Computed values

As3BIn3N (R3m) by SOGGA (remark: doubtful: it includes the strain energy of another functional's geometry) -> ΔEf 0.63 eV/atom
NiO6SSr (P312) by MS1 -> ΔEf -1.56 eV/atom
ordered AgSn0.5Ge0.5Te2 (Fmm2) by r²SCAN -> ΔEf -0.10 eV/atom
Au3Bi2KRb2 (R-3m) by SOGGA -> ΔEf -0.25 eV/atom
NbRh (Cmmm) by HSE06 (remark: doubtful: it includes the strain energy of another functional's geometry) -> ΔEf -0.53 eV/atom
Br2CsH (I4/mcm) by WC -> ΔEf -1.38 eV/atom
V4AuAlB2 (P-6m2) by PBEsol -> ΔEf -0.30 eV/atom
BaBr6Ge (Fm-3m) by MS2 (remark: doubtful: it includes the strain energy of another functional's geometry) -> ΔEf -1.08 eV/atom
CoInPd2 (P4/mmm) by MS1 -> ΔEf -0.38 eV/atom
Pb5S2Se3SnTe (Cm) by HSE06 (remark: doubtful: it includes the strain energy of another functional's geometry) -> ΔEf -0.50 eV/atom
B-Ta2O5 (C2/c) by PBEsol -> ΔEf -2.91 eV/atom [experimental value: Ta2O5 (β): formation enthalpy = -489 kcal/mol (powder, 298.15 K, combustion bomb calorimetry)]
Li4Cu3 (I4/mmm) by PBEsol -> ΔEf 0.03 eV/atom
Au2Al (P63/mmc) by BEEF-vdW -> ΔEf -0.20 eV/atom [experimental value: Au2Al (γ): formation enthalpy = -104.7 kJ/mol]
CdK2O4Ti (I-4) by AM05 -> ΔEf -2.14 eV/atom
Cs2PbCrCl6 (Fm-3m), spins ferromagnetic by rMS-RPBEl (remark: doubtful: it includes the strain energy of another functional's geometry) -> ΔEf -1.38 eV/atom
O8PbRb2Se2 (R-3m) by revTPSS -> ΔEf -1.19 eV/atom
MoS2Se2Sn (P-3m1) by HSE06 (remark: doubtful: it includes the strain energy of another functional's geometry) -> ΔEf -0.34 eV/atom
As2O2Te (I4/mmm) by r²SCAN -> ΔEf -0.31 eV/atom
C6H8FNSe2 (P41) by r²SCAN+D3(BJ)-ATM -> ΔEf -0.10 eV/atom
NbRb3SeTe3 (R3m) by rSCAN (remark: doubtful: it includes the strain energy of another functional's geometry) -> ΔEf -1.05 eV/atom
GaSbSeTe2 (R3m) by r²SCAN+rVV10 -> ΔEf -0.24 eV/atom
La2Ni9Y (R-3m) by HSE06 (remark: doubtful: it includes the strain energy of another functional's geometry) -> ΔEf -0.26 eV/atom
LaScNb2Si2 (Ima2) by r²SCAN -> ΔEf -0.60 eV/atom
AgCuO8Sr2Y2 (Amm2) by PBEsol -> ΔEf -2.17 eV/atom
CoNi4PdPt2Si4 (Amm2) by PET-OMat-S (machine-learned potential) -> ΔEf -0.59 eV/atom
ordered Mg2AgAu2In0.5Ga0.5 (P2/m) by PET-OMat-S (machine-learned potential) -> ΔEf -0.40 eV/atom
C2Si2U3 (I4/mmm) by HSE06 (remark: doubtful: it includes the strain energy of another functional's geometry) -> ΔEf -0.50 eV/atom
Ca2TiO4 (P4122) by r²SCAN -> ΔEf -3.36 eV/atom
NbNi5 (F-43m) by PBEsol -> ΔEf -0.22 eV/atom
AuBa2Pt3Sn4 (P-4m2) by PET-OMat-S (machine-learned potential) -> ΔEf -0.74 eV/atom
Ge2Pt2Ru5Si2 (P3m1) by PBEsol -> ΔEf -0.22 eV/atom
Au2ScSi2Y (P3m1) by RPA@r²SCAN -> ΔEf -0.76 eV/atom